ScPt5 (space group P6/mmm) | vdW-DF-cx | density of states within about 0.4 eV of the Fermi level: 0.720 states/eV per atom
V4PdS8 (space group I-4m2), neutral interstitial O atom (O_{i}), 26-atom supercell, elemental reference states | HSE06 hybrid DFT (remark: doubtful: it includes the strain energy of another functional's geometry) | formation energy: -5.01 eV
(100)-oriented Ir2Pt surface (space group I4/mmm), 5.5 Å thick | HSEsol+SOC (remark: doubtful: it includes the strain energy of another functional's geometry) | surface energy: 3.05 J/m²
CuGa2Te4 (space group P-42m), neutral Ga-on-Cu antisite defect (Ga_{Cu}), 28 atoms/cell | DFT (PBEsol) | density of states within about 0.4 eV of the Fermi level: 0.340 states/eV per atom
Sr12SiGe3O4 (space group Pm) | r2SCAN meta-GGA | volume: 25.9 Å³ per atom
scandium orthoaluminate perovskite (space group Pnma), Se substitutional on Al (Se_{Al}), sublattice concentration 1/8 | HSE06 hybrid DFT | calculated widest gap near the Fermi level: 1.812 eV | calculated gap between filled and empty levels: 1.812 eV | net spin moment of the cell: 1 μB | largest spin moment on one atom: 0.316 μB
Mn3Ge (space group I4/mmm), neutral Mn monovacancy (V_{Mn}) (site 2 of 2), 32 atoms/cell | DFT (PBEsol) | density of states within about 0.4 eV of the Fermi level: 0.767 states/eV per atom | spin polarisation near the Fermi level: -33.18 % | net spin moment of the cell: 6.039 μB | largest spin moment on one atom: 2.674 μB
BeZn2Se2Te (space group P3m1) | r2SCAN meta-GGA | volume: 22.7 Å³ per atom
Zr4Ru (space group R-3m) | r2SCAN meta-GGA | lattice constant a: 4.860 Å | lattice constant c: 15.08 Å | density: 7.526 g/cm³ | mean distance to the nearest neighbour: 2.795 Å | mean distance from Zr to its 4 nearest neighbours: 2.897 Å
(11-20)-oriented KNaTeBr6 surface (space group P312), 7.3 Å thick | r2SCAN+rVV10 | ionization potential: 6.74 eV
Rb2PuCl6 (space group P-3m1) | PBEsol+U | largest spin moment on one atom: 4.005 μB
Ga3AlSb4 (space group Pm), neutral Sb monovacancy (V_{Sb}) (site 4 of 4), 32 atoms/cell | r2SCAN meta-GGA | mean outward shift of the defect site's first shell of neighbours: -0.324 Å | largest shift of a host atom: 0.558 Å